Relaxed structures from a DFT study of the gas-phase silylation ReCl5 + SiHCl3 → Re(SiCl3)Cl4 + HCl

They can include metastable forms and fragments. Learned potentials proposed many of the starting structures.

The reactants' complex (8 Cl, 1 H, 1 Re and 1 Si atoms, triplet), relaxed in ωB97X-D3(BJ):
11
pbc="F F F"
Re 1.562 0.651 -1.425
Cl 1.183 1.749 0.557
Cl 1.145 -1.272 -0.44
Cl 3.617 1.427 -1.461
Cl 1.935 -0.451 -3.398
Cl -0.041 1.814 -2.373
Cl -1.577 -2.739 1.491
Si -1.774 -0.736 1.75
H -0.514 -0.17 2.238
Cl -2.278 0.111 -0.025
Cl -3.257 -0.385 3.086
